Calculated properties

As vacancy near the interface of pseudomorphic In0.5Ga0.5P on GaAs(001), 4.9 Å into the GaAs from interface 1, at a site bonded to 4 Ga
functional: TASK
remark: one site in one model; one charge is only metastable; the same calculation in HSE06 missed its lab check
thermodynamic charge-state transition energy (+3/+2) from the valence band top of GaAs: -0.08 eV
thermodynamic charge-state transition energy (+3/+1) from the valence band top of GaAs: -0.26 eV
thermodynamic charge-state transition energy (+2/+1) from the valence band top of GaAs: -0.44 eV